Ac2SeS2 [P-3m1] by r2SCAN+rVV10 -> computed E_g (direct) 3.19 eV, computed E_gap with SO coupling 2.77 eV
HfCaLi2Cl8 [P-1] by HSE06 -> computed E_g (direct) 5.06 eV, computed E_gap with SO coupling 4.92 eV, computed lowest direct energy gap with spin–orbit effects 5.04 eV
Mg2BaH6 [P4/mmm] by HSE06 -> computed E_g (direct) 3.89 eV, computed E_gap with SO coupling 3.48 eV
RbCdBrCl2 [P4/mmm] by HSE06 -> computed E_g (direct) 3.42 eV, computed E_gap with SO coupling 2.64 eV
Cu3GdPb2Sr2O8 [P4/mmm] by HSE06 -> computed E_g (direct) 2.24 eV
HgNaPO4 [Cmcm] by HSE06 -> computed E_g (direct) 3.63 eV, computed E_gap with SO coupling 3.27 eV, computed lowest direct energy gap with spin–orbit effects 3.64 eV
CuYBaTe3 [P21/m] by r2SCAN+rVV10 -> computed E_g (direct) 0.56 eV, computed E_gap with SO coupling 0.48 eV
Nb2PaK3O9 [P-3m1] by HSE06 -> computed E_g (direct) 3.84 eV, computed E_gap with SO coupling 3.61 eV, computed lowest direct energy gap with spin–orbit effects 3.69 eV
AgAsS [Pnma] by HSE06 -> computed E_g (direct) 0.72 eV, computed E_gap with SO coupling 0.59 eV, computed lowest direct energy gap with spin–orbit effects 0.70 eV
Fr2Np3O14Te2 [P-1] by HSE06 -> computed E_g (direct) 3.43 eV
NpZnPb2O8 [Cmmm] by HSE06 -> computed E_g (direct) 2.84 eV
HoAcO3 [Pnma] by HSE06 (remark: 4f levels left out) -> computed E_g (direct) 5.91 eV, computed E_gap with SO coupling 5.77 eV, computed lowest direct energy gap with spin–orbit effects 5.85 eV
La2I3Cl3 [P-6] by r2SCAN+rVV10 -> computed E_g (direct) 3.11 eV, computed E_gap with SO coupling 2.84 eV
Cd2Ge2As3P [C2] by HSE06 -> computed E_g (direct) 0.82 eV, computed E_gap with SO coupling 0.79 eV
β-Tl2UO8Te2 by r2SCAN+rVV10 -> computed E_g (direct) 1.91 eV, computed E_gap with SO coupling 1.74 eV
PtAgRbCl6 [P312] by HSE06 -> computed E_g (direct) 2.73 eV, computed E_gap with SO coupling 2.70 eV, computed lowest direct energy gap with spin–orbit effects 2.76 eV